Simulation summary

As incorporated on the P sublattice (As_P) in tetragonal LaPd4P2 (No. 136) (1 of 8 replaced) was studied in PBEsol, where its energy of substitution equals 0.4 eV.

Zr substituting for Ta (site 1 of 3) in Ta3Nb2C2N3 (P3m1) (1 in 12) was studied in PBEsol, where its energy of substitution equals 0.4 eV.

Within r2SCAN, Pb incorporated on the In sublattice (Pb_In) (site 1 of 3) in monoclinic In3Ga3P2Sb4 (No. 8) (1 of 9 replaced) is found to have an energy of substitution of 1.0 eV.

Within MS0, As incorporated on the Ge sublattice (As_Ge) in tetragonal Hf2Ge (No. 140) (1 of 8 replaced) (remark: doubtful: it includes the strain energy of another functional's geometry) is found to have an energy of substitution of -0.5 eV.

Sb incorporated on the Se sublattice (Sb_Se) in monoclinic ordered SnSe0.25Te0.75 (No. 13) (1 of 4 replaced) was studied in r2SCAN (remark: doubtful: the cells may differ in a second way, such as a distortion that only some of them made, so their differences needn't come from the stated change), where its energy of substitution equals 0.6 eV.

Ge substituting for Si in Co3Si (Fm-3m) (1 in 8) was studied in SevenNet-l3i5 (machine-learned potential), where its energy of substitution equals 0.7 eV.

Zn incorporated on the Fe sublattice (Zn_Fe) in Rh2O3(II)-type Fe2O3 (1 of 16 replaced) was studied in r2SCAN (remark: doubtful), where its energy of substitution equals 0.5 eV.

Within PBEsol, W incorporated on the Nb sublattice (W_Nb) in cubic NaBaHfNbO6 (No. 216) (1 of 4 replaced) (remark: doubtful) is found to have an energy of substitution of 2.3 eV.